Relaxed structures from a DFT study of interstitial Cl at the Frank partial of vacancy type in Si (Fd-3m)

They can include metastable forms and reference structures, such as a clean host or a free molecule. Learned potentials proposed many of the starting structures, and made any amorphous part.

The defect in the dipole's cell (ClSi616, charge +1), relaxed in r2SCAN:
617
Lattice="21.269 -20.057 -2.2998 19.0102 20.057 1.6686 0 0 15.3992" pbc="T T T"
Si 31.872 -7.11 -0.555
Si 34.046 -6.096 -0.574
Si 34.074 -3.706 -0.583
Si 36.29 -2.802 -0.621
Si 29.567 -3.748 -0.544
Si 22.983 -13.409 -0.358
Si 23.005 -11.065 -0.363
Si 29.712 -10.63 -0.448
Si 25.229 -10.227 -0.395
Si 25.233 -7.89 -0.395
Si 20.753 -7.286 -0.36
Si 27.417 -6.981 -0.439
Si 20.751 -4.978 -0.359
Si 27.403 -4.666 -0.421
Si 22.955 -4.201 -0.373
Si 18.616 -1.136 -0.376
Si 18.431 -17.28 -0.327
Si 20.704 -16.532 -0.34
Si 20.729 -14.185 -0.334
Si 16.209 -13.28 -0.289
Si 16.216 -10.924 -0.285
Si 18.497 -10.321 -0.324
Si 18.513 -8.005 -0.335
Si 14.026 -6.867 -0.287
Si 14.045 -4.537 -0.326
Si 16.352 -4.167 -0.345
Si 22.837 -1.915 -0.329
Si 24.963 -1.092 -0.287
Si 11.76 -9.684 -0.175
Si 11.733 -7.302 -0.151
Cl 29.048 -1.733 -0.245
Si 7.353 -6.037 -0.071
Si 24.832 1.173 -0.145
Si 7.39 -3.626 -0.036
Si 9.662 -2.882 -0.042
Si 2.815 -0.383 0.045
Si 27.096 1.46 0.022
Si 7.311 0.434 0.133
Si 9.548 -0.353 0.245
Si 30.819 0.724 1.003
Si 32.94 -0.378 1.177
Si 32.886 -2.867 1.288
Si 13.192 -1.368 1.272
Si 39.701 -0.384 1.305
Si 37.457 0.393 1.28
Si 30.756 -6.469 1.415
Si 30.803 -4.085 1.392
Si 15.472 -1.141 1.428
Si 32.934 3.745 1.4
Si 32.95 6.147 1.428
Si 26.365 -13.28 1.541
Si 26.389 -10.91 1.528
Si 28.577 -9.933 1.492
Si 28.607 -7.556 1.486
Si 24.119 -7.151 1.539
Si 24.126 -4.819 1.548
Si 26.317 -3.881 1.523
Si 19.65 -1.917 1.547
Si 15.44 1.123 1.526
Si 30.657 3.134 1.479
Si 21.854 -17.292 1.583
Si 24.113 -16.498 1.574
Si 17.319 -14.113 1.628
Si 24.133 -14.138 1.566
Si 19.596 -13.421 1.598
Si 19.623 -11.082 1.597
Si 21.876 -10.322 1.568
Si 15.116 -10.076 1.65
Si 21.894 -7.988 1.565
Si 15.115 -7.735 1.632
Si 17.407 -7.234 1.593
Si 17.432 -4.937 1.58
Si 19.652 -4.222 1.569
Si 12.971 -3.651 1.597
Si 21.799 -1.145 1.595
Si 17.547 1.946 1.599
Si 26.247 6.952 1.64
Si 28.524 7.457 1.568
Si 28.508 9.819 1.562
Si 24.072 10.998 1.629
Si 24.089 13.356 1.633
Si 12.841 -10.616 1.73
Si 26.089 -1.575 1.683
Si 21.706 1.154 1.671
Si 17.359 4.224 1.677
Si 23.932 4.203 1.671
Si 12.775 4.404 1.737
Si 26.223 4.621 1.68
Si 19.555 5.008 1.67
Si 19.543 7.314 1.678
Si 14.99 7.792 1.713
Si 21.778 8.048 1.662
Si 15.024 10.151 1.715
Si 21.794 10.366 1.656
Si 17.248 11.036 1.687
Si 17.279 13.388 1.683
Si 19.532 14.185 1.665
Si 19.561 16.535 1.67
Si 21.833 17.292 1.664
Si 8.408 -6.965 1.845
Si 10.658 -6.354 1.799
Si 10.666 -3.94 1.842
Si 23.845 1.929 1.769
Si 12.803 6.778 1.752
Si 10.569 10.55 1.763
Si 3.973 -3.546 1.915
Si 6.244 -2.798 1.906
Si 3.989 2.794 1.948
Si 10.693 3.131 1.932
Si 6.226 3.648 1.937
Si 6.236 6.038 1.911
Si 8.418 7.028 1.877
Si 6.192 -0.389 2.033
Si 27.674 0.162 1.978
Si 3.953 0.404 1.983
Si 10.569 0.669 2.226
Si 29.756 -0.583 2.772
Si 12.613 -0.126 3.141
Si 34.084 0.423 3.132
Si 34.038 -3.653 3.22
Si 29.606 -3.132 3.182
Si 36.275 -2.793 3.222
Si 36.313 -0.396 3.186
Si 31.892 -7.14 3.331
Si 34.037 -6.063 3.257
Si 34.035 2.842 3.297
Si 36.304 3.577 3.277
Si 29.716 -10.636 3.411
Si 27.48 -6.812 3.41
Si 27.527 -4.427 3.415
Si 16.477 -1.901 3.369
Si 14.229 1.575 3.445
Si 29.609 4.069 3.431
Si 29.616 6.471 3.444
Si 31.872 7.056 3.376
Si 18.434 -17.276 3.526
Si 20.708 -16.525 3.513
Si 20.737 -14.175 3.518
Si 22.993 -13.39 3.494
Si 23.025 -11.039 3.488
Si 18.48 -10.34 3.527
Si 25.254 -10.173 3.456
Si 18.497 -8.022 3.517
Si 25.288 -7.812 3.453
Si 20.735 -7.301 3.493
Si 20.733 -4.994 3.494
Si 14.043 -4.54 3.523
Si 16.351 -4.168 3.504
Si 22.932 -4.219 3.48
Si 22.762 -1.938 3.543
Si 18.624 -1.139 3.464
Si 18.552 1.16 3.525
Si 25.162 10.144 3.549
Si 27.432 10.715 3.499
Si 16.184 -13.314 3.562
Si 16.198 -10.952 3.566
Si 14.023 -6.872 3.563
Si 24.869 -1.12 3.599
Si 20.691 1.938 3.586
Si 27.309 3.707 3.588
Si 13.976 3.857 3.637
Si 20.646 4.244 3.592
Si 16.163 4.812 3.612
Si 22.857 4.973 3.594
Si 16.158 7.137 3.63
Si 22.878 7.272 3.586
Si 25.16 7.803 3.565
Si 18.38 7.993 3.607
Si 18.4 10.325 3.607
Si 20.65 11.103 3.585
Si 13.917 13.231 3.645
Si 20.678 13.441 3.586
Si 16.136 14.126 3.612
Si 22.953 14.151 3.564
Si 16.159 16.491 3.606
Si 18.413 17.296 3.599
Si 11.759 -9.697 3.674
Si 11.732 -7.311 3.698
Si 24.844 1.15 3.706
Si 11.668 7.465 3.691
Si 11.707 9.85 3.688
Si 13.884 10.857 3.65
Si 7.352 -6.033 3.783
Si 7.39 -3.623 3.816
Si 9.662 -2.881 3.808
Si 9.559 6.301 3.802
Si 2.814 -0.382 3.897
Si 0.567 0.39 3.872
Si 27.123 1.407 3.856
Si 7.363 2.866 3.866
Si 9.548 3.875 3.852
Si 7.31 0.435 3.984
Si 9.547 -0.352 4.095
Si 30.741 0.389 4.848
Si 32.965 -0.421 5.022
Si 30.734 -3.89 5.132
Si 32.911 -2.865 5.144
Si 13.2 -1.371 5.122
Si 37.449 0.396 5.127
Si 30.721 -6.338 5.208
Si 39.696 -0.382 5.155
Si 32.884 3.672 5.241
Si 28.576 -9.9 5.332
Si 28.617 -7.508 5.32
Si 15.481 -1.142 5.277
Si 30.617 2.931 5.264
Si 32.919 6.092 5.28
Si 21.852 -17.289 5.436
Si 24.113 -16.494 5.425
Si 24.136 -14.133 5.416
Si 19.59 -13.425 5.448
Si 26.366 -13.268 5.389
Si 19.62 -11.086 5.446
Si 26.394 -10.893 5.375
Si 21.875 -10.32 5.416
Si 21.897 -7.988 5.412
Si 17.397 -7.242 5.444
Si 24.124 -7.144 5.383
Si 17.423 -4.945 5.431
Si 24.13 -4.816 5.392
Si 19.641 -4.229 5.422
Si 26.32 -3.865 5.36
Si 12.972 -3.653 5.447
Si 19.616 -1.923 5.409
Si 15.436 1.122 5.374
Si 17.541 1.944 5.444
Si 28.543 7.393 5.387
Si 28.516 9.775 5.399
Si 17.311 -14.123 5.478
Si 15.107 -10.09 5.5
Si 15.107 -7.746 5.482
Si 26.07 -1.576 5.533
Si 21.757 -1.15 5.465
Si 21.702 1.15 5.518
Si 17.357 4.221 5.526
Si 23.94 4.193 5.513
Si 26.24 4.592 5.507
Si 19.552 5.007 5.518
Si 26.256 6.927 5.477
Si 19.542 7.313 5.527
Si 21.776 8.049 5.51
Si 21.793 10.367 5.505
Si 17.249 11.036 5.537
Si 24.07 11.003 5.476
Si 17.281 13.388 5.533
Si 24.088 13.36 5.482
Si 19.533 14.186 5.515
Si 19.562 16.536 5.521
Si 21.833 17.293 5.515
Si 12.833 -10.636 5.579
Si 10.658 -6.357 5.646
Si 23.844 1.92 5.608
Si 12.776 4.401 5.587
Si 12.805 6.775 5.603
Si 14.992 7.789 5.565
Si 15.027 10.146 5.567
Si 10.58 10.531 5.637
Si 8.411 -6.977 5.689
Si 10.666 -3.941 5.691
Si 8.419 7.024 5.732
Si 3.973 -3.546 5.766
Si 6.244 -2.796 5.756
Si 27.681 0.133 5.831
Si 3.952 0.405 5.834
Si 3.988 2.795 5.8
Si 10.694 3.129 5.782
Si 6.226 3.646 5.789
Si 6.236 6.036 5.764
Si 6.192 -0.388 5.885
Si 10.571 0.668 6.075
Si 29.72 -0.68 6.712
Si 36.311 -0.4 7.037
Si 12.616 -0.126 6.989
Si 34.075 0.401 6.985
Si 31.869 -7.087 7.123
Si 34.039 -6.067 7.101
Si 34.051 -3.668 7.068
Si 29.591 -3.158 7.057
Si 36.281 -2.796 7.072
Si 34.017 2.818 7.147
Si 36.29 3.568 7.127
Si 29.716 -10.621 7.246
Si 16.472 -1.903 7.227
Si 29.613 3.985 7.243
Si 31.862 7.031 7.223
Si 22.991 -13.39 7.343
Si 23.024 -11.038 7.336
Si 25.254 -10.17 7.303
Si 25.289 -7.81 7.299
Si 20.736 -7.303 7.341
Si 27.48 -6.81 7.255
Si 20.733 -4.996 7.342
Si 27.511 -4.428 7.262
Si 22.934 -4.221 7.327
Si 18.616 -1.14 7.332
Si 14.231 1.574 7.296
Si 29.617 6.411 7.277
Si 27.438 10.696 7.335
Si 18.42 -17.278 7.379
Si 20.699 -16.527 7.364
Si 20.733 -14.177 7.368
Si 16.175 -13.323 7.413
Si 16.194 -10.958 7.416
Si 18.477 -10.344 7.376
Si 18.496 -8.025 7.365
Si 14.02 -6.875 7.412
Si 14.041 -4.543 7.373
Si 16.348 -4.17 7.356
Si 22.757 -1.941 7.395
Si 18.54 1.159 7.372
Si 20.676 1.937 7.426
Si 27.307 3.694 7.43
Si 20.646 4.244 7.437
Si 22.858 4.972 7.433
Si 22.879 7.271 7.429
Si 25.162 7.806 7.395
Si 25.164 10.145 7.388
Si 20.651 11.103 7.434
Si 20.679 13.441 7.436
Si 22.953 14.15 7.415
Si 16.153 16.494 7.447
Si 18.409 17.298 7.446
Si 11.757 -9.699 7.519
Si 11.73 -7.313 7.546
Si 24.863 -1.118 7.455
Si 13.977 3.855 7.488
Si 16.164 4.808 7.463
Si 16.161 7.133 7.48
Si 11.674 7.452 7.546
Si 18.382 7.992 7.456
Si 11.72 9.832 7.545
Si 18.401 10.324 7.457
Si 13.884 10.868 7.493
Si 13.913 13.249 7.477
Si 16.136 14.13 7.459
Si 7.354 -6.037 7.625
Si 24.83 1.149 7.555
Si 7.39 -3.625 7.663
Si 9.662 -2.882 7.657
Si 2.813 -0.382 7.747
Si 0.564 0.391 7.72
Si 27.109 1.395 7.7
Si 7.364 2.865 7.716
Si 9.55 3.871 7.703
Si 9.562 6.296 7.654
Si 7.312 0.434 7.834
Si 9.549 -0.354 7.944
Si 30.726 0.342 8.71
Si 32.956 -0.459 8.873
Si 30.731 -6.375 9.048
Si 30.752 -3.955 8.971
Si 32.914 -2.904 8.994
Si 13.191 -1.369 8.973
Si 39.697 -0.384 9.005
Si 37.449 0.395 8.974
Si 15.47 -1.141 9.129
Si 30.598 2.905 9.136
Si 32.869 3.647 9.096
Si 32.91 6.076 9.132
Si 26.366 -13.27 9.236
Si 26.394 -10.895 9.221
Si 28.578 -9.907 9.176
Si 28.615 -7.52 9.162
Si 24.125 -7.144 9.23
Si 24.127 -4.814 9.243
Si 26.316 -3.862 9.211
Si 15.439 1.122 9.227
Si 28.544 7.378 9.219
Si 28.518 9.764 9.239
Si 21.855 -17.29 9.282
Si 24.114 -16.495 9.272
Si 17.303 -14.128 9.33
Si 24.136 -14.133 9.263
Si 19.585 -13.429 9.297
Si 19.618 -11.088 9.295
Si 21.874 -10.322 9.265
Si 15.109 -10.085 9.348
Si 21.897 -7.988 9.26
Si 15.11 -7.742 9.331
Si 17.401 -7.239 9.293
Si 17.427 -4.942 9.281
Si 19.648 -4.227 9.273
Si 12.97 -3.652 9.296
Si 19.636 -1.922 9.268
Si 21.783 -1.151 9.331
Si 17.546 1.945 9.299
Si 26.223 4.629 9.324
Si 26.249 6.952 9.31
Si 24.073 10.995 9.323
Si 24.09 13.354 9.331
Si 12.834 -10.627 9.427
Si 26.072 -1.568 9.386
Si 21.677 1.15 9.357
Si 23.808 1.928 9.441
Si 17.36 4.222 9.377
Si 23.931 4.2 9.359
Si 12.778 4.396 9.44
Si 19.556 5.007 9.368
Si 19.545 7.313 9.376
Si 14.993 7.789 9.41
Si 21.779 8.048 9.357
Si 15.029 10.147 9.408
Si 21.795 10.366 9.353
Si 17.251 11.035 9.385
Si 17.281 13.388 9.38
Si 19.533 14.186 9.364
Si 19.56 16.536 9.368
Si 21.832 17.293 9.364
Si 8.41 -6.975 9.533
Si 10.657 -6.356 9.495
Si 10.665 -3.941 9.54
Si 12.81 6.768 9.456
Si 10.57 10.566 9.456
Si 3.973 -3.548 9.614
Si 6.244 -2.799 9.604
Si 3.99 2.796 9.647
Si 10.695 3.126 9.633
Si 6.228 3.65 9.637
Si 6.238 6.042 9.61
Si 8.419 7.034 9.575
Si 6.193 -0.39 9.732
Si 27.658 0.172 9.705
Si 3.954 0.405 9.682
Si 10.57 0.667 9.926
Si 29.658 -0.839 10.474
Si 12.614 -0.126 10.841
Si 34.074 0.38 10.819
Si 34.046 -6.105 10.944
Si 34.069 -3.72 10.899
Si 29.577 -3.268 10.881
Si 36.284 -2.806 10.922
Si 36.321 -0.408 10.885
Si 31.868 -7.109 10.975
Si 33.986 2.805 11.017
Si 36.269 3.56 10.986
Si 29.716 -10.634 11.09
Si 25.28 -7.825 11.147
Si 27.471 -6.846 11.101
Si 27.49 -4.477 11.108
Si 16.471 -1.899 11.074
Si 14.232 1.573 11.148
Si 29.583 4.019 11.109
Si 29.614 6.436 11.129
Si 31.861 7.042 11.07
Si 18.43 -17.281 11.222
Si 20.705 -16.528 11.21
Si 20.735 -14.178 11.215
Si 22.991 -13.394 11.191
Si 23.021 -11.043 11.184
Si 18.484 -10.335 11.225
Si 25.25 -10.182 11.151
Si 18.503 -8.017 11.214
Si 20.743 -7.296 11.19
Si 20.742 -4.989 11.195
Si 14.044 -4.538 11.222
Si 16.351 -4.167 11.204
Si 22.945 -4.215 11.184
Si 18.614 -1.136 11.177
Si 18.551 1.162 11.227
Si 25.165 10.14 11.241
Si 27.437 10.701 11.174
Si 16.182 -13.304 11.264
Si 16.201 -10.943 11.266
Si 14.024 -6.869 11.261
Si 22.806 -1.932 11.262
Si 24.928 -1.117 11.347
Si 20.69 1.941 11.286
Si 27.271 3.797 11.26
Si 13.979 3.854 11.34
Si 20.65 4.246 11.289
Si 16.164 4.812 11.312
Si 22.863 4.977 11.287
Si 16.16 7.138 11.329
Si 22.881 7.275 11.279
Si 25.165 7.799 11.252
Si 18.383 7.993 11.306
Si 18.401 10.325 11.306
Si 13.885 10.857 11.336
Si 20.652 11.102 11.283
Si 13.916 13.23 11.316
Si 20.679 13.439 11.285
Si 16.135 14.124 11.307
Si 22.954 14.148 11.263
Si 16.157 16.489 11.295
Si 18.411 17.296 11.296
Si 11.759 -9.689 11.368
Si 11.732 -7.306 11.395
Si 24.773 1.152 11.38
Si 11.668 7.466 11.385
Si 11.708 9.852 11.375
Si 7.354 -6.039 11.475
Si 7.39 -3.627 11.512
Si 9.662 -2.883 11.507
Si 27.016 1.535 11.481
Si 9.549 3.873 11.549
Si 9.562 6.299 11.496
Si 2.815 -0.383 11.594
Si 0.567 0.39 11.569
Si 7.364 2.865 11.563
Si 7.311 0.433 11.682
Si 9.548 -0.354 11.794
Si 30.922 -0.092 12.314
Si 33.115 -0.633 12.737
Si 30.745 -3.98 12.832
Si 13.193 -1.369 12.823
Si 37.452 0.39 12.826
Si 30.725 -6.407 12.908
Si 32.967 -3.029 12.856
Si 39.7 -0.386 12.852
Si 28.578 -9.933 13.023
Si 28.603 -7.555 13.012
Si 15.472 -1.142 12.979
Si 32.857 3.692 12.971
Si 32.914 6.111 12.984
Si 21.854 -17.293 13.131
Si 24.114 -16.499 13.121
Si 24.133 -14.139 13.112
Si 19.595 -13.421 13.145
Si 26.365 -13.28 13.085
Si 19.625 -11.079 13.143
Si 26.388 -10.91 13.07
Si 21.88 -10.315 13.114
Si 21.905 -7.978 13.108
Si 17.409 -7.23 13.143
Si 24.136 -7.134 13.081
Si 17.432 -4.934 13.129
Si 24.156 -4.794 13.096
Si 19.651 -4.221 13.121
Si 26.365 -3.837 13.071
Si 12.971 -3.652 13.146
Si 19.634 -1.916 13.11
Si 15.441 1.121 13.077
Si 17.547 1.947 13.149
Si 28.535 7.421 13.067
Si 28.513 9.793 13.084
Si 17.316 -14.115 13.175
Si 15.122 -10.066 13.198
Si 15.118 -7.727 13.18
Si 26.274 -1.502 13.222
Si 21.777 -1.142 13.167
Si 21.702 1.159 13.22
Si 30.52 3.212 13.154
Si 17.36 4.224 13.227
Si 23.939 4.211 13.214
Si 26.236 4.625 13.223
Si 19.556 5.007 13.218
Si 26.25 6.952 13.182
Si 19.545 7.314 13.227
Si 21.781 8.048 13.209
Si 21.795 10.366 13.204
Si 17.249 11.035 13.235
Si 24.074 10.996 13.174
Si 17.279 13.387 13.23
Si 24.09 13.354 13.181
Si 19.532 14.185 13.214
Si 19.561 16.534 13.218
Si 21.833 17.292 13.213
Si 12.847 -10.597 13.278
Si 10.658 -6.355 13.346
Si 23.84 1.939 13.31
Si 12.776 4.404 13.286
Si 12.804 6.779 13.299
Si 14.991 7.793 13.262
Si 15.024 10.152 13.262
Si 10.569 10.552 13.307
Si 8.41 -6.972 13.386
Si 10.665 -3.941 13.39
Si 27.732 0.458 13.426
Si 8.419 7.025 13.421
Si 3.973 -3.548 13.464
Si 6.244 -2.799 13.454
Si 3.954 0.403 13.531
Si 3.99 2.794 13.496
Si 10.694 3.131 13.481
Si 6.227 3.647 13.484
Si 6.237 6.037 13.457
Si 6.193 -0.39 13.582
Si 10.569 0.67 13.775
Si 29.972 1.009 14.02
Si 36.325 -0.405 14.741
Si 12.613 -0.123 14.69
Si 34.092 0.396 14.687
Si 34.021 2.831 14.844
Si 36.296 3.572 14.824
Si 16.472 -1.9 14.924
Si 31.872 7.082 14.927
Si 14.231 1.576 14.996
Si 29.593 6.595 15.022
Si 27.435 10.705 15.032
Si 18.552 1.163 15.077
Si 20.692 1.942 15.139
Si 20.649 4.247 15.14
Si 29.58 4.251 15.064
Si 22.862 4.976 15.141
Si 22.88 7.274 15.134
Si 25.163 7.806 15.112
Si 25.163 10.146 15.096
Si 20.651 11.102 15.134
Si 20.679 13.439 15.135
Si 22.954 14.148 15.114
Si 16.157 16.487 15.15
Si 18.412 17.295 15.146
Si 27.303 3.762 15.169
Si 13.976 3.858 15.187
Si 16.163 4.813 15.162
Si 16.159 7.138 15.179
Si 11.668 7.465 15.237
Si 18.382 7.993 15.156
Si 11.708 9.85 15.23
Si 18.4 10.325 15.156
Si 13.882 10.864 15.194
Si 13.912 13.24 15.183
Si 16.135 14.124 15.159
Si 9.559 6.302 15.348
Si 0.567 0.388 15.418
Si 7.363 2.866 15.414
Si 9.548 3.875 15.4
